First-principles data

At the one-shot HSE06 on r²SCAN+rVV10 orbitals and geometries level, an isolated slab with 6 metal-atom layers built from bulk ferroelectric Pca21 ZrO<sub>2</sub> in the (111) orientation (polar axis c, with 1 × (OH⁻ added on the positive face and H⁺ added on the negative face), doped with 1 Al for Zr and 1 interstitial H per 46 Å² cell, dopants in the outermost cation layer at the polarization's positive face) (remark: not checked against measurements; sensitive to the arrangement of H; the k-mesh can miss a band edge) shows an ionization energy (IE) of the surface toward which the polarization points of 7.77 eV, an ionisation energy at the polarisation's negative face of 7.05 eV, an EA (positive polar face) of 2.28 eV, a P− surface electron affinity of 1.57 eV and a calculated band gap (counting any surface states) of 5.5 eV. At the rev-vdW-DF2 level, the reaction Ru(tmm)(CO)3* → Ru(CO)3* + tmm* on Ru(0001) precovered with 7.5 CO per nm² (1.59 nm² cell, tmm: trimethylenemethane) (remark: this method missed its lab check on clean surfaces' barriers; a lower path may have been missed; only an estimate, as no saddle converged) shows an activation energy from the adsorbed reactant of 1.19 eV and an E<sub>TS</sub> − E(gas-phase reactant) of -1.53 eV. At the r²SCAN+rVV10 level, the initially bare β-Si<sub>3</sub>N<sub>4</sub>(10-10) surface after substitution of 3 Br for each of 2.3 N atoms per nm² (in-plane supercell area: 1.32 nm2) (remark: a rebuilt layer, which a real surface needn't reach; from a provisional projection) shows an arithmetic mean of the Br-Si ICOHP over added Br atoms bonded to 1 Si of -6.96 eV and a mean ICOBI per Br–Si bond, added Br with 1 Si neighbours of 0.91. At the HSE06 level, tin on the gallium site adjacent to nitrogen on the oxygen site in indium gallium zinc oxide (P2/m) (cation-ordered cell, O site with 2 Ga + 2 Zn neighbours and average bond length 2.03 Å, M = 1 μB at charge +3, M = 0 μB at charge +2) (remark: one charge is never the lowest (negative U); the pair isn't bound at some charges) shows a mass-weighted atomic displacement between the relaxed +3 and +2 charge states of 3.20 amu^½ Å and a maximum ionic displacement between the +3 and +2 charge states of 0.25 Å.